formula; symmetry; system; functional; E_mig within the (0 0 1) plane [eV]
YOF; R-3m; Fe migration by the interstitial mechanism, rhombohedral, charge +1, unpaired electrons: 3; HSE06; 2.57